First-principles data

We ran DFT (PBEsol) on the band of the C-C stretch of CH bonded to two C and Hf (mixed with the bend of CH bonded to two C and Hf; the higher in wavenumber of 2 such; 4 modes per cell) at the reacting site after the step O-H* + HfCp2Cl2 → O-Hf(C5H5)2Cl* + HCl on hydroxylated α-cristobalite SiO2(101) (single silanols, 4.9 OH/nm²) (1.6 nm² cell) (remark: not checked against measurements; the product may have lower forms; rough, from few k-points) and found that its IR intensity per cell summed over both in-plane directions is 4.5 km/mol.
When the band of the bend of OH bonded to two Al (the highest in wavenumber of 3 such; one mode per cell) at the reacting site before the step O-SiMe3* + AlMe3 → O-AlMe2* + SiMe4 (earlier: SiMe3(NMe2) binds at O-H and loses NMe2 as HNMe2) on hydroxylated α-Al2O3(0001) slab bearing 15.3 bridging OH per square nanometer of surface (1.4 nm² cell) is calculated with DFT (PBEsol) (remark: not checked against measurements; rough, from few k-points), the IR intensity per cell summed over both in-plane directions is 57 km/mol.
When the band of the O-H stretch of hydrogen-bonded OH bonded to two Hf (the lower in wavenumber of 2 such; one mode per cell) at the reacting site after the step O-HfCl3* + H2O → O-HfCl2(OH)* + HCl (earlier: HfCl4 binds at O-H and loses Cl as HCl) on amorphous HfO2 surface with 6.7 OH groups per nm² (1.2 nm² cell) is calculated with DFT (PBEsol) (remark: not checked against measurements; one small patch, and a learned potential made the glass; the product may have lower forms; rough, from few k-points), the IR intensity per cell summed over both in-plane directions is 1300 km/mol.
When the band of the bend of OH bonded to two Zn (mixed with the bend of OH bonded to Ga; bend of OH bonded to Al and In; the higher in wavenumber of 2 such; one mode per cell) at the reacting site before the step O-H* + O-AlCl2* → (O)2AlCl* + HCl (earlier: AlCl3 monomer binds at O-H and loses Cl as HCl) on amorphous InGaZnO4 surface with 6.9 OH groups per nm² (1.2 nm² cell) is calculated with DFT (PBEsol) (remark: not checked against measurements; one small patch, and a learned potential made the glass; other bonds also changed, which the equation doesn't show; rough, from few k-points), the IR intensity per cell summed over both in-plane directions is 310 km/mol.
When the band of the C-C stretch of CH3 bonded to C (mixed with the rock of CH3 bonded to C; the highest in wavenumber of 3 such; 4 modes per cell) at the reacting site after the step Hf(NEtMe)4 → Hf(NEtMe)3* + NEtMe* on pristine (0001) face of beta-Si3N4 (1.5 nm² cell) is calculated with r2SCAN+rVV10 (remark: not checked against measurements; the product may have lower forms), the infrared intensity I_⊥ (per cell, field perpendicular to the surface plane) is 4.5 km/mol.
When the band of the C-C stretch of CH3 bonded to C (mixed with the symmetric N-C stretch of CH2 bonded to C and N; the 2nd highest in wavenumber of 3 such; one mode per cell) at the reacting site after the step Si-H* + Hf(NEt2)4 → Si-Hf(NEt2)3* + HNEt2 on Si(100)-(2×1) with the dangling bond of each dimer atom saturated by H (1.2 nm² cell) is calculated with DFT (PBEsol) (remark: not checked against measurements; the product may have lower forms; rough, from few k-points), the IR intensity per cell summed over both in-plane directions is 86 km/mol.
We ran rev-vdW-DF2 on the band of the antisymmetric Si-C stretch of CH3 bonded to Si (mixed with the rock of CH3 bonded to Si; 2 modes per cell) at the reacting site after the step SiMe3(NMe2) → SiMe3* + NMe2* on pristine m-ZrO2(-111) surface (1.3 nm² cell) (remark: not checked against measurements; the product may have lower forms) and found that its infrared intensity I_⊥ (per cell, field perpendicular to the surface plane) is 0.1 km/mol.
We ran rev-vdW-DF2 on the band of the skeletal bend at N bonded to two C and two Ru (mixed with the antisymmetric Ru-N stretch of N bonded to two C and two Ru; one mode per cell) at the reacting site after the step Hf(NMe2)4 → Hf(NMe2)3* + NMe2* on bare Ru(0001) (1.0 nm² cell) (remark: not checked against measurements; the product may have lower forms) and found that its infrared intensity I_⊥ (per cell, field perpendicular to the surface plane) is 0.0 km/mol.
When the band of the Si-O stretch of O bonded to Si and three W (mixed with the symmetric W-O stretch of O bonded to Si and three W; one mode per cell) at the reacting site after the step SiMe3(NMe2) → SiMe3* + NMe2* on W(110)-(2×1)-O with O in threefold hollows at half-monolayer coverage (1.1 nm² cell) is calculated with rev-vdW-DF2 (remark: not checked against measurements; the product may have lower forms), the infrared intensity I_⊥ (per cell, field perpendicular to the surface plane) is 84 km/mol.
When the band of the antisymmetric Ti-Cl stretch of Cl bonded to Rh and Ti (one mode per cell) at the reacting site before the step TiCl3* → TiCl2* + Cl* (earlier: TiCl4 dissociates at its bond to Cl) on bare Rh(111) surface (1.0 nm² cell) is calculated with r2SCAN+rVV10 (remark: not checked against measurements), the infrared intensity I_⊥ (per cell, field perpendicular to the surface plane) is 0.0 km/mol.
We ran rev-vdW-DF2 on the band of the wag of CH2 bonded to C and Ru (the lower in wavenumber of 2 such; one mode per cell) at the reacting site after the step Ru(dmbd)(CO)3 → Ru(dmbd)(CO)2* + CO* (dmbd = 2,3-dimethylbutadiene) on bare Mo(110) (1.1 nm² cell) (remark: not checked against measurements; the product may have lower forms) and found that its infrared intensity I_⊥ (per cell, field perpendicular to the surface plane) is 0.0 km/mol.